Relaxed structures from a DFT study of interstitial H near the interface of SiO2 on the polar faces of 4H-SiC (model 3)

They can include metastable forms and reference structures, such as a clean host or a free molecule. Learned potentials proposed many of the starting structures, and made any amorphous part.

A periodic cell (C91H9O62Si119, charge -1), relaxed in r2SCAN:
281
Lattice="11.0972 0 0 -0.4268 11.089 0 -0.2774 0.1456 26.3739" pbc="T T T"
C 4.116 4.493 0.586
C 3.264 7.483 0.574
C 0.03 0.053 0.739
C 8.024 0.787 0.664
C 5.023 1.526 0.689
C 1.951 2.183 0.742
C 10.123 3.012 0.719
C 7.131 3.764 0.667
C 1.147 5.221 0.733
C 6.305 6.708 0.747
C 5.499 9.644 0.666
C 9.291 5.968 0.782
C 0.326 8.174 0.781
C 8.502 8.98 0.811
C 2.409 10.411 0.832
Si 3.709 2.752 1.225
Si 9.764 1.264 1.268
Si 6.732 2.028 1.302
Si 0.719 3.498 1.328
Si 8.844 4.243 1.314
Si 5.843 4.98 1.292
Si 2.86 5.738 1.252
Si 8.022 7.203 1.337
Si 5.003 7.94 1.289
Si 4.183 10.885 1.275
Si -0.111 6.457 1.359
Si 2.023 8.658 1.365
Si 10.221 9.446 1.399
Si 7.166 10.183 1.361
Si 1.618 0.544 1.612
C 9.725 1.278 3.192
C 6.723 2.023 3.19
C 3.719 2.762 3.154
C 0.743 3.5 3.219
C 8.851 4.238 3.207
C 5.855 4.981 3.182
C 2.881 5.731 3.165
C -0.101 6.461 3.241
C 8.012 7.218 3.22
C 5.005 7.943 3.186
C 7.16 10.165 3.231
C 4.165 10.89 3.189
C 2.035 8.668 3.251
C 10.172 9.428 3.274
C 1.61 0.545 3.4
Si 6.297 0.301 3.845
Si 8.436 2.511 3.833
Si 5.434 3.258 3.815
Si 2.456 4.003 3.822
Si 7.573 5.477 3.831
Si 4.58 6.217 3.824
Si 6.72 8.435 3.843
Si 3.34 1.05 3.881
Si 0.308 1.795 3.902
Si 10.562 4.738 3.856
Si 1.608 6.946 3.864
Si 9.722 7.698 3.874
Si 3.739 9.171 3.855
Si 0.763 9.889 3.94
Si 8.875 10.655 3.869
C 6.3 0.299 5.737
C 8.436 2.515 5.73
C 5.442 3.259 5.714
C 2.463 4.003 5.724
C 10.572 4.743 5.747
C 7.578 5.479 5.725
C 4.588 6.222 5.72
C 6.723 8.434 5.734
C 3.74 9.179 5.748
C 3.328 1.049 5.765
C 0.32 1.791 5.78
C 1.612 6.955 5.754
C 9.719 7.7 5.761
C 0.759 9.906 5.81
C 8.867 10.652 5.76
Si 5.867 4.988 6.349
Si 1.61 0.557 6.409
Si 9.713 1.289 6.387
Si 6.724 2.026 6.356
Si 3.742 2.777 6.371
Si 0.759 3.517 6.386
Si 8.864 4.247 6.358
Si 2.889 5.725 6.373
Si -0.095 6.469 6.386
Si 8.008 7.205 6.367
Si 5.017 7.943 6.369
Si 2.04 8.676 6.407
Si 10.143 9.42 6.414
Si 7.155 10.155 6.376
Si 4.171 10.899 6.387
C 6.724 2.024 8.237
C 3.737 2.776 8.248
C 8.874 4.253 8.235
C 5.867 4.991 8.23
C 8.016 7.209 8.246
C 1.607 0.56 8.299
C 9.72 1.287 8.258
C 0.765 3.518 8.27
C 2.889 5.731 8.256
C -0.089 6.481 8.27
C 5.018 7.946 8.251
C 2.036 8.685 8.289
C 10.146 9.427 8.301
C 7.158 10.152 8.262
C 4.163 10.9 8.265
Si 7.16 3.76 8.844
Si 10.991 0.067 8.942
Si 8.017 0.793 8.881
Si 5.006 1.542 8.888
Si 2.045 2.288 8.93
Si 10.151 3.01 8.884
Si 4.157 4.492 8.891
Si 1.184 5.246 8.911
Si 9.302 5.985 8.884
Si 6.31 6.72 8.87
Si 3.313 7.453 8.91
Si 0.332 8.201 8.947
Si 8.442 8.922 8.924
Si 5.445 9.672 8.898
Si 2.46 10.41 8.93
C 7.166 3.763 10.704
C 6.319 6.726 10.743
C -0.113 0.074 10.849
C 8.02 0.787 10.756
C 4.999 1.543 10.769
C 2.051 2.294 10.831
C 10.156 3.004 10.757
C 4.152 4.494 10.775
C 1.184 5.253 10.796
C 9.32 5.99 10.764
C 3.312 7.458 10.795
C 8.45 8.914 10.83
C 5.442 9.676 10.785
C 2.455 10.415 10.824
C 0.338 8.214 10.861
Si 6.727 2.033 11.306
Si 8.887 4.255 11.326
Si 5.875 4.994 11.314
Si 0.75 3.528 11.426
Si 2.887 5.735 11.444
Si 8.025 7.166 11.44
Si 5.027 7.938 11.391
Si 7.159 10.157 11.403
Si 4.161 10.913 11.436
Si 1.606 0.57 11.463
Si 9.689 1.314 11.47
Si 3.763 2.785 11.501
Si -0.081 6.479 11.469
Si 2.058 8.694 11.493
Si 10.145 9.442 11.512
C 6.725 2.013 13.114
C 8.916 4.268 13.143
C 5.863 5.002 13.127
C 1.596 0.586 13.337
C 0.737 3.543 13.279
C 2.9 5.747 13.326
C 5.042 7.914 13.259
C 7.148 10.139 13.274
C 4.166 10.917 13.343
C 9.658 1.336 13.428
C -0.06 6.485 13.379
C 8.03 7.123 13.36
C 2.086 8.707 13.422
C 3.791 2.796 13.47
C 10.144 9.459 13.454
Si 6.318 0.354 13.798
Si 4.631 6.168 13.842
Si 6.75 8.375 13.844
Si 0.312 1.856 13.923
Si 8.293 2.677 13.886
Si 5.638 3.317 13.904
Si 10.545 4.752 13.912
Si 7.543 5.277 13.886
Si 3.302 1.062 14.012
Si 1.657 6.967 14.037
Si 9.722 7.683 14.01
Si 3.851 9.17 13.98
Si 0.797 9.959 14.025
Si 8.795 10.681 14.014
Si 2.425 4.043 14.052
C 7.162 3.752 15.12
O 6.449 0.565 15.416
O 0.35 1.984 15.524
O 10.189 4.815 15.528
O 4.831 5.992 15.461
H 9.703 7.665 15.492
O 6.718 8.274 15.468
O 2.168 4.18 15.587
O 4.228 9.13 15.611
O 8.468 10.674 15.649
O 3.14 0.896 15.651
O 1.706 7.095 15.687
O 0.962 10.043 15.671
H 7.169 3.754 16.205
Si 5.557 8.736 16.502
Si 7.117 11.094 16.467
Si 1.759 11.088 16.639
Si 0.832 2.378 17.033
Si 10.439 4.746 17.122
Si 4.717 6.042 17.062
Si 1.818 6.551 17.21
O 6.304 9.945 17.293
O 1.114 0.836 17.539
O 7.93 1.191 17.477
O 5.26 7.515 17.514
H 1.998 3.071 17.562
O 10.61 3.202 17.588
O 0.653 5.539 17.588
O 3.226 5.885 17.584
O 5.547 4.848 17.764
O 2.728 10.454 17.772
O 9.295 5.546 17.976
O 1.695 7.731 18.344
Si 7.618 1.667 18.962
O 7.046 3.175 19.021
Si 5.715 4.084 19.172
Si 9.587 6.243 19.422
Si 2.576 10.48 19.381
O 10.454 7.625 19.461
O 4.466 3.132 19.58
O 6.547 0.671 19.685
Si 0.886 8.146 19.679
O 9.001 1.61 19.805
O 1.177 9.749 19.819
O 3.848 9.592 19.89
O 3.06 0.896 20.018
O 8.139 6.627 20.013
O 10.368 5.121 20.324
O 5.928 5.187 20.338
O 5.867 7.842 20.532
Si 3.836 2.146 20.71
Si 6.739 6.509 20.788
Si 4.769 8.92 21.03
O 1.35 7.549 21.137
Si 6.274 0.587 21.29
Si 9.04 1.685 21.408
O 5.009 1.522 21.646
O 2.912 3.026 21.706
O 5.576 10.145 21.747
Si 10.349 4.484 21.803
O 9.408 3.175 21.878
O 10.118 0.649 22.012
O 7.59 1.222 21.997
O 3.789 8.136 22.041
O 2.828 5.679 22.089
Si 2.46 7.252 22.273
O 0.701 4.146 22.412
O 7.085 6.33 22.371
Si 2.308 4.232 22.59
O 9.655 5.573 22.759
O 8.727 9.627 23.255
Si 8.257 5.975 23.414
Si 9.491 11.045 23.446
O 2.003 7.579 23.84
O -0.136 11.005 24.116
O 2.724 4.156 24.177
O 8.643 7.263 24.295
Si 8.043 8.727 24.414
O 9.023 0.823 24.468
O 7.808 4.878 24.489
O 6.436 8.609 24.516
O 5.296 4.154 24.595
O 7.121 2.417 24.661
O 4.064 6.4 24.745
O 3.946 9.108 24.676
O 5.952 11.095 24.659
Si 3.152 7.725 25.032
Si 3.915 4.815 25.087
Si 7.583 0.984 25.186
Si 6.767 3.874 25.188
Si 5.372 9.668 25.184
Si 0.815 0.39 25.559
O 1.354 1.965 25.694
O 8.533 9.423 25.782
O 1.741 10.549 25.78
H 4.755 1.654 25.964
H 9.879 3.182 25.995
H 0.814 5.36 26.007
H 6.047 6.854 26.026
H 9.047 6.128 26.067
H 0.047 8.332 26.057

A periodic cell (C91H9O62Si119, charge +1), relaxed in r2SCAN:
281
Lattice="11.0972 0 0 -0.4268 11.089 0 -0.2774 0.1456 26.3739" pbc="T T T"
C 4.124 4.5 0.595
C 3.27 7.489 0.577
C 0.036 0.056 0.738
C 8.03 0.791 0.663
C 5.028 1.529 0.689
C 1.958 2.187 0.743
C 10.127 3.014 0.72
C 7.136 3.768 0.668
C 1.152 5.223 0.735
C 6.311 6.712 0.749
C 5.507 9.648 0.666
C 9.296 5.968 0.787
C 0.33 8.175 0.783
C 8.507 8.988 0.813
C 2.413 10.413 0.831
Si 3.715 2.755 1.223
Si 9.77 1.265 1.264
Si 6.736 2.03 1.299
Si 0.724 3.5 1.325
Si 8.848 4.244 1.314
Si 5.85 4.984 1.295
Si 2.864 5.742 1.252
Si 8.027 7.207 1.332
Si 5.01 7.943 1.288
Si 4.187 10.887 1.27
Si -0.107 6.458 1.359
Si 2.026 8.66 1.363
Si 10.227 9.449 1.396
Si 7.171 10.187 1.361
Si 1.623 0.547 1.609
C 9.727 1.276 3.193
C 6.726 2.022 3.192
C 3.721 2.761 3.156
C 0.745 3.498 3.221
C 8.853 4.236 3.21
C 5.858 4.98 3.187
C 2.883 5.73 3.168
C -0.1 6.459 3.245
C 8.014 7.217 3.222
C 5.008 7.941 3.189
C 7.163 10.164 3.234
C 4.167 10.888 3.189
C 2.037 8.665 3.252
C 10.174 9.426 3.276
C 1.612 0.543 3.401
Si 6.299 0.298 3.839
Si 8.438 2.509 3.829
Si 5.436 3.255 3.81
Si 2.456 4 3.816
Si 7.576 5.475 3.829
Si 4.582 6.214 3.82
Si 6.722 8.432 3.838
Si 3.741 9.168 3.849
Si 3.342 1.047 3.874
Si 0.309 1.793 3.896
Si 10.563 4.735 3.852
Si 1.608 6.942 3.86
Si 9.724 7.696 3.87
Si 0.765 9.886 3.934
Si 8.877 10.653 3.864
C 6.301 0.292 5.737
C 8.436 2.51 5.734
C 5.442 3.253 5.717
C 2.46 3.995 5.726
C 7.578 5.473 5.731
C 4.585 6.213 5.722
C 6.722 8.427 5.738
C 3.739 9.17 5.749
C 3.327 1.042 5.765
C 0.318 1.785 5.781
C 10.57 4.735 5.751
C 1.609 6.946 5.757
C 9.718 7.692 5.767
C 0.758 9.899 5.811
C 8.868 10.646 5.761
Si 6.725 2.019 6.346
Si 5.865 4.982 6.342
Si 1.608 0.551 6.395
Si 9.712 1.282 6.38
Si 3.74 2.77 6.36
Si 0.755 3.51 6.379
Si 8.863 4.24 6.355
Si 2.885 5.715 6.363
Si -0.098 6.459 6.381
Si 8.006 7.197 6.363
Si 5.015 7.933 6.359
Si 2.039 8.665 6.396
Si 10.141 9.413 6.404
Si 7.157 10.148 6.366
Si 4.171 10.891 6.372
C 6.724 2.013 8.237
C 3.732 2.766 8.248
C 8.871 4.243 8.247
C 5.863 4.982 8.236
C 1.601 0.55 8.295
C 9.717 1.276 8.264
C 0.758 3.506 8.276
C 2.879 5.714 8.259
C -0.095 6.466 8.278
C 8.011 7.198 8.255
C 5.013 7.929 8.253
C 2.032 8.668 8.289
C 10.141 9.416 8.302
C 7.159 10.139 8.264
C 4.164 10.887 8.259
Si 7.154 3.749 8.836
Si 10.986 0.054 8.931
Si 8.014 0.781 8.872
Si 5.006 1.534 8.863
Si 2.038 2.277 8.915
Si 10.145 2.996 8.883
Si 4.153 4.482 8.878
Si 1.176 5.229 8.909
Si 9.294 5.975 8.885
Si 6.306 6.708 8.867
Si 3.308 7.43 8.896
Si 0.322 8.187 8.929
Si 8.441 8.91 8.919
Si 5.446 9.653 8.874
Si 2.456 10.398 8.897
C 7.154 3.751 10.705
C 8.014 0.771 10.761
C 4.998 1.534 10.754
C 2.042 2.279 10.835
C 10.145 2.985 10.774
C 4.145 4.481 10.776
C 1.168 5.228 10.819
C 9.305 5.98 10.783
C 6.311 6.713 10.761
C 3.3 7.421 10.801
C 8.451 8.899 10.845
C 5.444 9.647 10.768
C 2.453 10.398 10.793
C 0.323 8.197 10.853
C 10.553 11.147 10.857
Si 6.724 2.02 11.293
Si 8.869 4.24 11.316
Si 5.868 4.979 11.313
Si 1.606 0.547 11.435
Si 0.733 3.5 11.431
Si 2.872 5.695 11.447
Si 5.011 7.918 11.373
Si 2.043 8.676 11.424
Si 7.158 10.137 11.389
Si 4.169 10.892 11.358
Si 9.682 1.293 11.471
Si 3.759 2.774 11.458
Si -0.094 6.468 11.463
Si 8.013 7.159 11.456
Si 10.144 9.428 11.514
C 6.719 1.999 13.11
C 8.888 4.253 13.137
C 5.848 4.991 13.137
C 1.619 0.558 13.325
C 0.707 3.5 13.328
C 5.002 7.892 13.283
C 2.07 8.685 13.336
C 7.144 10.116 13.27
C 4.188 10.892 13.25
C 2.871 5.679 13.392
C -0.071 6.477 13.396
C 8 7.124 13.419
C 9.647 1.307 13.46
C 3.789 2.786 13.451
C 10.154 9.449 13.5
Si 6.327 0.335 13.766
Si 3.796 9.174 13.824
Si 3.355 1.037 13.9
Si 0.306 1.772 13.946
Si 8.283 2.661 13.894
Si 5.643 3.303 13.904
Si 10.495 4.745 13.89
Si 7.526 5.263 13.903
Si 4.617 6.133 13.868
Si 6.706 8.382 13.856
Si 2.397 3.949 14.016
Si 1.659 6.973 14.001
Si 9.711 7.675 14.043
Si 0.83 9.937 14.004
Si 8.778 10.653 14.039
C 7.148 3.733 15.13
O 6.408 0.514 15.396
O 3.45 0.81 15.537
O 10.11 4.808 15.502
O 4.811 5.96 15.491
H 9.711 7.649 15.528
O 6.478 8.364 15.479
O 0.461 1.757 15.578
O 1.89 7.192 15.629
O 1.273 9.967 15.637
O 2.105 3.81 15.655
O 3.954 9.381 15.692
O 8.412 10.619 15.675
H 7.152 3.734 16.216
Si 2.666 10.51 16.26
Si 7.073 11.1 16.478
Si 1.206 2.784 16.589
Si 5.409 8.83 16.572
Si 10.454 4.897 17.076
Si 4.626 6.042 17.085
Si 1.846 6.737 17.186
O 6.184 10.007 17.346
O 0.49 5.97 17.37
O 7.898 1.198 17.469
O 0.013 3.475 17.464
O 3.104 5.787 17.51
O 4.976 7.599 17.496
O 2.17 2.042 17.637
O 5.51 4.945 17.841
O 2.853 10.543 17.82
O 9.296 5.48 18.049
O 1.846 7.861 18.353
H 1.903 2.021 18.558
Si 7.601 1.687 18.965
O 7.044 3.202 18.963
Si 5.746 4.13 19.222
O 10.544 7.643 19.402
Si 2.627 10.54 19.432
Si 9.647 6.271 19.455
O 6.526 0.709 19.699
O 4.502 3.188 19.657
Si 0.944 8.224 19.675
O 8.997 1.629 19.783
O 1.188 9.844 19.758
O 3.065 0.967 20.031
O 8.213 6.701 20.041
O 3.862 9.636 19.959
O 6.033 5.215 20.377
O 10.458 5.177 20.352
O 5.905 7.873 20.486
Si 3.871 2.19 20.777
Si 6.805 6.568 20.813
O 1.424 7.655 21.121
Si 4.819 8.929 21.064
Si 6.295 0.602 21.316
Si 9.058 1.708 21.395
O 5.012 1.506 21.692
O 2.917 3.048 21.745
O 9.419 3.207 21.827
Si 10.369 4.508 21.825
O 5.636 10.152 21.761
O 10.126 0.665 21.997
O 7.605 1.266 21.987
O 2.791 5.697 22.075
O 3.862 8.108 22.056
Si 2.494 7.279 22.286
O 7.12 6.426 22.394
O 0.7 4.138 22.453
Si 2.301 4.256 22.628
O 9.656 5.595 22.76
O 8.741 9.641 23.251
Si 8.275 6.013 23.443
Si 9.502 11.062 23.442
O 2.021 7.61 23.835
O -0.123 11.026 24.104
O 2.723 4.186 24.202
O 8.683 7.287 24.329
Si 8.062 8.748 24.422
O 9.03 0.843 24.454
O 7.799 4.901 24.484
O 6.455 8.617 24.515
O 5.297 4.16 24.595
O 7.133 2.43 24.658
O 4.072 6.414 24.744
O 3.962 9.12 24.674
O 5.965 11.103 24.653
Si 3.166 7.742 25.04
Si 3.928 4.832 25.104
Si 7.593 0.995 25.185
Si 6.77 3.884 25.189
Si 5.389 9.676 25.185
Si 0.824 0.394 25.556
O 1.365 1.969 25.695
O 8.536 9.456 25.788
O 1.745 10.547 25.779
H 4.759 1.657 25.963
H 9.882 3.184 25.995
H 0.818 5.363 26.009
H 6.052 6.855 26.028
H 9.056 6.126 26.072
H 0.05 8.331 26.058

A periodic cell (C91H9O62Si119, charge +1), relaxed in r2SCAN:
281
Lattice="11.0972 0 0 -0.4268 11.089 0 -0.2774 0.1456 26.3739" pbc="T T T"
C 4.117 4.497 0.59
C 3.264 7.487 0.583
C 0.027 0.055 0.733
C 8.019 0.79 0.664
C 5.022 1.528 0.688
C 1.952 2.187 0.74
C 10.121 3.014 0.718
C 7.13 3.768 0.666
C 1.147 5.223 0.733
C 6.305 6.711 0.747
C 5.499 9.645 0.666
C 9.291 5.969 0.784
C 0.324 8.175 0.78
C 8.5 8.988 0.813
C 2.405 10.412 0.824
Si 3.708 2.753 1.226
Si 9.763 1.266 1.265
Si 6.729 2.03 1.304
Si 0.718 3.499 1.326
Si 8.845 4.245 1.315
Si 5.845 4.984 1.295
Si 2.857 5.74 1.257
Si 8.023 7.206 1.334
Si 5.006 7.942 1.294
Si 4.179 10.887 1.271
Si -0.111 6.458 1.36
Si 2.019 8.662 1.366
Si 10.222 9.448 1.397
Si 7.164 10.185 1.365
Si 1.616 0.546 1.608
C 9.725 1.277 3.19
C 6.723 2.024 3.191
C 3.719 2.763 3.154
C 0.743 3.499 3.219
C 8.851 4.237 3.207
C 5.855 4.981 3.184
C 2.881 5.73 3.167
C -0.101 6.46 3.242
C 8.012 7.218 3.22
C 5.005 7.941 3.189
C 7.16 10.164 3.234
C 4.164 10.889 3.187
C 2.035 8.667 3.251
C 10.172 9.427 3.273
C 1.61 0.544 3.398
Si 6.296 0.3 3.841
Si 8.436 2.51 3.829
Si 5.433 3.257 3.812
Si 2.455 4.001 3.819
Si 7.574 5.476 3.829
Si 4.58 6.215 3.823
Si 6.72 8.433 3.841
Si 3.34 1.049 3.875
Si 0.307 1.794 3.897
Si 10.562 4.737 3.853
Si 1.607 6.944 3.862
Si 9.723 7.697 3.871
Si 3.739 9.17 3.852
Si 0.764 9.887 3.936
Si 8.876 10.654 3.865
C 6.301 0.295 5.735
C 8.438 2.512 5.729
C 5.443 3.256 5.713
C 2.463 4 5.725
C 10.573 4.739 5.748
C 7.579 5.475 5.727
C 4.588 6.216 5.722
C 6.722 8.428 5.736
C 3.741 9.173 5.749
C 3.33 1.045 5.763
C 0.321 1.788 5.778
C 1.612 6.95 5.756
C 9.721 7.695 5.763
C 0.762 9.901 5.81
C 8.87 10.648 5.758
Si 6.726 2.022 6.345
Si 5.868 4.984 6.343
Si 1.612 0.553 6.398
Si 9.714 1.285 6.378
Si 3.743 2.774 6.362
Si 0.759 3.514 6.379
Si 8.865 4.243 6.352
Si 2.889 5.72 6.369
Si -0.094 6.464 6.383
Si 8.009 7.2 6.362
Si 5.016 7.936 6.365
Si 2.042 8.669 6.402
Si 10.145 9.415 6.406
Si 7.158 10.149 6.365
Si 4.173 10.894 6.376
C 6.727 2.018 8.231
C 3.739 2.772 8.247
C 8.877 4.247 8.238
C 5.868 4.985 8.233
C 8.018 7.202 8.249
C 1.61 0.553 8.295
C 9.722 1.28 8.257
C 0.766 3.513 8.272
C 2.887 5.723 8.263
C -0.085 6.473 8.277
C 5.015 7.933 8.257
C 2.04 8.674 8.294
C 10.15 9.419 8.3
C 7.162 10.141 8.256
C 4.168 10.891 8.26
Si 7.162 3.753 8.834
Si 10.993 0.057 8.926
Si 8.015 0.782 8.862
Si 5.01 1.536 8.867
Si 2.046 2.283 8.913
Si 10.152 3.003 8.875
Si 4.159 4.489 8.883
Si 1.185 5.237 8.91
Si 9.304 5.978 8.879
Si 6.313 6.712 8.865
Si 3.312 7.438 8.917
Si 0.334 8.194 8.94
Si 8.448 8.915 8.916
Si 5.45 9.657 8.88
Si 2.464 10.401 8.91
C 8.014 0.771 10.741
C 7.169 3.756 10.702
C 6.324 6.715 10.747
C -0.108 0.064 10.843
C 5.004 1.536 10.754
C 2.053 2.288 10.827
C 10.157 2.993 10.761
C 4.154 4.491 10.78
C 1.182 5.239 10.817
C 9.324 5.983 10.769
C 3.306 7.434 10.832
C 8.461 8.905 10.834
C 5.451 9.651 10.768
C 2.463 10.405 10.808
C 0.343 8.208 10.867
Si 6.731 2.023 11.284
Si 8.887 4.248 11.313
Si 5.882 4.987 11.308
Si 1.615 0.557 11.429
Si 9.679 1.295 11.434
Si 0.749 3.513 11.417
Si 8.03 7.16 11.435
Si 5.031 7.921 11.387
Si 7.162 10.139 11.386
Si 4.18 10.892 11.385
Si 3.77 2.781 11.458
Si 2.879 5.704 11.47
Si -0.08 6.477 11.464
Si 2.056 8.696 11.486
Si 10.154 9.436 11.509
C 6.729 2.004 13.098
C 8.917 4.26 13.14
C 5.866 4.994 13.129
C 1.621 0.585 13.315
C 0.726 3.516 13.312
C 5.037 7.891 13.266
C 7.151 10.117 13.266
C 4.201 10.89 13.274
C 9.634 1.308 13.38
C 3.805 2.788 13.445
C 2.876 5.684 13.439
C -0.053 6.488 13.394
C 8.035 7.116 13.369
C 2.089 8.724 13.433
C 10.162 9.461 13.479
Si 6.335 0.341 13.771
Si 6.75 8.359 13.846
Si 3.372 1.032 13.894
Si 0.269 1.789 13.856
Si 8.295 2.661 13.869
Si 5.66 3.307 13.892
Si 10.527 4.758 13.889
Si 7.546 5.274 13.885
Si 4.642 6.15 13.859
Si 2.413 3.925 14.038
Si 1.659 6.999 14.038
Si 9.722 7.685 14.021
Si 3.863 9.169 13.957
Si 0.809 9.991 14.048
Si 8.79 10.662 14.001
C 7.173 3.737 15.117
O 6.454 0.559 15.394
O 3.416 0.873 15.534
O 0.221 1.804 15.491
O 10.247 4.789 15.531
O 4.845 5.965 15.479
H 9.709 7.652 15.506
O 6.706 8.26 15.476
O 4.225 9.166 15.598
O 8.472 10.669 15.641
O 2.106 3.653 15.697
O 1.782 7.199 15.688
O 1.003 10.249 15.715
H 7.182 3.732 16.202
Si 7.123 11.102 16.447
Si 1.086 2.664 16.534
Si 5.55 8.764 16.488
Si 2.407 0.156 16.55
Si 10.537 4.862 17.111
Si 4.708 6.077 17.069
Si 1.868 6.753 17.235
O 6.3 9.964 17.288
O 1.807 1.467 17.419
O 7.941 1.2 17.458
O 0.071 3.42 17.538
O 0.587 5.88 17.529
O 3.182 5.874 17.519
O 5.188 7.565 17.517
O 5.535 4.901 17.791
O 2.732 10.479 17.761
O 9.326 5.439 18.028
O 1.831 7.853 18.441
Si 7.612 1.663 18.943
H 2.456 1.442 18.965
O 7.033 3.172 18.986
Si 5.753 4.124 19.176
Si 2.575 10.4 19.346
Si 9.612 6.228 19.441
O 10.483 7.621 19.419
O 6.522 0.671 19.65
O 4.47 3.182 19.573
Si 0.877 8.177 19.727
O 2.938 1.051 19.773
O 8.98 1.627 19.803
O 1.15 9.812 19.83
O 8.159 6.636 19.996
O 3.863 9.704 19.967
O 10.421 5.147 20.357
O 5.972 5.184 20.367
O 5.857 7.833 20.501
Si 3.839 2.248 20.714
Si 6.769 6.526 20.801
Si 4.797 8.91 21.065
O 1.324 7.628 21.184
Si 6.258 0.56 21.253
Si 8.992 1.719 21.413
O 4.861 1.351 21.547
O 2.889 3.059 21.696
O 5.642 10.121 21.745
Si 10.338 4.494 21.835
O 9.363 3.211 21.861
O 10.05 0.664 22.005
O 7.501 1.311 21.958
O 3.78 8.131 22.023
O 2.755 5.698 22.08
Si 2.438 7.276 22.314
O 0.676 4.103 22.446
O 7.11 6.38 22.374
Si 2.271 4.256 22.629
O 9.661 5.604 22.767
O 8.728 9.631 23.255
Si 8.264 5.997 23.44
Si 9.474 11.058 23.454
O 1.99 7.608 23.861
O -0.143 11.045 24.096
O 2.729 4.157 24.182
O 8.648 7.277 24.322
Si 8.04 8.742 24.424
O 8.994 0.841 24.451
O 7.806 4.872 24.472
O 6.432 8.615 24.503
O 5.296 4.177 24.584
O 7.092 2.419 24.656
O 4.04 6.407 24.731
O 3.946 9.11 24.669
O 5.939 11.098 24.651
Si 3.92 4.827 25.103
Si 3.149 7.739 25.059
Si 7.563 0.99 25.193
Si 6.761 3.879 25.192
Si 5.37 9.67 25.19
Si 0.813 0.398 25.555
O 1.358 1.97 25.69
O 8.519 9.45 25.784
O 1.734 10.547 25.77
H 4.752 1.657 25.963
H 9.878 3.185 25.993
H 0.813 5.364 26.008
H 6.046 6.856 26.025
H 9.054 6.126 26.07
H 0.046 8.332 26.056
